When rock-salt MgO is calculated with r2SCAN, the mean electron mass is 0.35 electron masses.
When SnSi₄C₅ (R3m) (+3% [112̄0] uniaxial strain, lateral dimensions fixed) is calculated with LDA, the mean electron mass is 0.36 electron masses.
We ran r2SCAN+rVV10 on Sc₂InGaS₆ (Cm) and found that its mean electron mass is 0.83 electron masses.
We ran LDA on ZnGeO₃ ilmenite and found that its mean electron mass is 0.21 electron masses.
We ran LDA on Mg3CdO4 (Cm) (at 6 GPa) and found that its mean electron mass is 0.29 electron masses.
When Ag₂InAlO₄ (P6̄m2) is calculated with PBE, the mean electron mass is 0.40 electron masses.
We ran PBEsol on La2YAlO6 (R-3) (remark: doubtful) and found that its mean electron mass is 2.55 electron masses.
When Hf₃SnO₈ (Pm3̄m) is calculated with PBE+U, the mean electron mass is 0.28 electron masses.
We ran PBEsol on Mg₃SeTe₂ (P3m1) and found that its mean electron mass is 0.20 electron masses.
We ran r2SCAN on Ti₂SiO₆ (C2) (remark: doubtful) and found that its mean electron mass is 1.77 electron masses.
We ran GLLB-SC on Cu₂Sc₂S₃Se (C2) (under an applied pressure of 0.5 GPa) and found that its mean electron mass is 0.98 electron masses.
When MoSeTe (R3m) is calculated with r2SCAN+rVV10, the mean electron mass is 0.49 electron masses.